Computed values

Compound & Case & Functional & Remark & Result \\
\hline
B- and P-doped silica glass with B:P:Si = 3:2:14 (simulated as Si$_{28}$B$_{6}$P$_{4}$O$_{75}$) & one NH3 molecule, at one cell's bottleneck, in a ring of 9 Si, 1 B, 2 P and 12 O atoms, centred 2.25 Å from the nearest atom of the undisturbed glass, closest contact H to O 2.10 Å & PBE0-D3(BJ) on r²SCAN+rVV10 geometries & not checked against measurements; the glass is a bond-switching model; the barrier is only a lower bound for its path; a lower path may be missing & E$_{a}$ for permeation (highest transition state on the easiest route through the glass vs. the free gas) 0.16 eV; diffusion activation energy E$_{D}$ (maximum along the most favourable pathway through the glass, measured from the most stable site) 1.67 eV \\
gaseous PdCp2 & name: bis(cyclopentadienyl)palladium & r²SCAN-D4//ωB97X-D3(BJ) & a ground state's spin is unsure & singlet–triplet electronic energy gap (E$_{S}$ − E$_{T}$) 0.10 eV \\
(010) surface of α-MoO$_{3}$ with 5.4 HCl per nm² adsorbed on the clean surface & in-plane supercell area: 1.29 nm2 & r²SCAN+rVV10 & a rebuilt layer, which a real surface needn't reach; from a provisional projection; the slab may be too thin & average ICOHP per intact Mo–O backbond prior to modification, for raised surface Mo coordinated to 1 added Cl -5.81 eV; average ICOHP(Mo–O) after modification over the back bonds that remain intact for a lifted surface Mo bound to 1 added Cl -7.36 eV \\
clean Ru(0001) & band of the up-and-down vibration of H bonded to three Ru (one mode per cell) at the reacting site after the step OMe* → H2C=O* + H* (earlier: OMe is adsorbed alone), slab model with a cell area of 1.0 nm² & rev-vdW-DF2 & such values missed their lab check in r2SCAN+rVV10; the product may have lower forms & wave number (harmonic) 1192 1/cm \\